Computed values

At the HSE06 hybrid DFT level, a neutral missing Ga atom (v_{Ga}) (site 2 of 5) in Ga₅N₃P₂ in R3m (30-atom cell, from the pure elements) (remark: doubtful: it includes the strain energy of another functional's geometry) shows a formation energy E_f of 6.0 eV. At the HSEsol level, orthorhombic potassium metaniobate shows a computed largest eigenvalue gap in the neighborhood of the Fermi level of 3.372 eV and a computed electronic gap between occupied and empty levels of 3.372 eV. According to r2SCAN meta-GGA, a neutral missing Al atom (v_{Al}) (next to 2 N) in Al₃As₅Ga₃N in Pm (24-atom cell) has a D(E) averaged from about 0.4 eV below to about 0.4 eV above EF of 0.236 states/eV per atom. At the r2SCAN+SOC level, the (101̄0) face of CuPd₂Sc₃ in P3̄m1 (11.9 Å film) shows a D(E) averaged from about 0.2 eV below to about 0.2 eV above EF of 0.704 states/eV per atom. At the r2SCAN meta-GGA level, a neutral Nb self-interstitial (Nbᵢ) in C₂GaInNb₄ in P6̄m2 (32-atom cell) shows a D(E) averaged from about 0.4 eV below to about 0.4 eV above EF of 0.388 states/eV per atom. According to DFT (PBEsol), the (001) face of antiperovskite GeOSr₃ in Pnma (14.1 Å film) has an electron affinity χ of 1.8 eV. At the r2SCAN meta-GGA level, InAl3BAs5 in R3m shows a computed band gap of 0.0 eV. According to r2SCAN meta-GGA, Ba₃NiO₉Sb₂ in P3̄m1 has an a of 5.758 Å and a unit-cell edge length c of 7.089 Å. According to r2SCAN meta-GGA, Cd substituting for Sn in Zr4NiSn in P4/mcc (1 in 4) has an a of 6.713 Å, a unit-cell edge length c of 5.543 Å, an average distance from the dopant site to its 10 nearest neighbors of 2.984 Å and a ΔV/V (per-atom volumes) of -0.269 %. At the DFT-LDA level, Ta₅W in P4/mmm shows a D(E) averaged from about 0.2 eV below to about 0.2 eV above EF of 1.117 states/eV per atom. At the DFT (PBEsol) level, Te₄Ti in P4/mcc shows a ΔEf of -0.5 eV per atom. According to HSE06+D3, InGaSe2 in Pmm2 has an a of 3.889 Å, a b-axis lattice constant of 16.80 Å, a unit-cell edge length c of 6.780 Å, a ρ of 5.133 g/cm3, an average nearest-neighbour interatomic distance of 2.511 Å and a mean interlayer distance of 8.402 Å. According to PET-OMat-S (machine-learned potential), In₃IrLa₃Sn₂ in P6̄2m has a second-order elastic constant C44 of 45.45 GPa and a ν_VRH of 0.265. At the HSE06 hybrid DFT level, the (112̄0) face of CdMgSeTe in R3m (6.6 Å film) shows an electron affinity χ of 3.3 eV. At the rev-vdW-DF2 level, Ir₂Ti₃Zn₃ in P6̄2m shows a D(E) averaged from about 0.2 eV below to about 0.2 eV above EF of 0.600 states/eV per atom. At the MVS level, HfNbO₆Pb₂ in I4mm shows a D(E) averaged from about 0.4 eV below to about 0.4 eV above EF of 0.388 states/eV per atom. At the SCAN level, B2 AlIr in Pm3̄m shows a D(E) averaged from about 0.4 eV below to about 0.4 eV above EF of 0.326 states/eV per atom. According to PET-OMat-S (machine-learned potential), Al₁₀As₃P₅Sb₂ in Pm has a B0 of 79 GPa. At the r2SCAN meta-GGA level, a neutral missing Mn atom (v_{Mn}) in F₆HgMn in R3̄ (32-atom cell) (remark: doubtful) shows a cell spin magnetic moment of 7 μ_B. According to HSE06 hybrid DFT, the (100) face of Cd₂HgS₂Te in I4̄m2 (10.8 Å film) has an electron affinity χ of 4.3 eV. At the SCAN level, Pd₂Yb in Fd3̄m shows a D(E) averaged from about 0.4 eV below to about 0.4 eV above EF of 0.497 states/eV per atom. At the SCAN+rVV10 level, As₂InPd₇Sb₂ in C2/m shows a D(E) averaged from about 0.4 eV below to about 0.4 eV above EF of 0.327 states/eV per atom. At the HSE06 hybrid DFT level, neutral O in an interstitial position (Oᵢ) in Cd₅S₂Se₃ in C2 (40-atom cell) shows a computed largest eigenvalue gap in the neighborhood of the Fermi level of 1.551 eV and a computed electronic gap between occupied and empty levels of 1.551 eV. At the MACE-MPA-0 (machine-learned potential) level, NaLi3H12Si8O24 in P1 shows a vt (polycrystal) of 3.525 km/s and a θD^el of 524.0 K.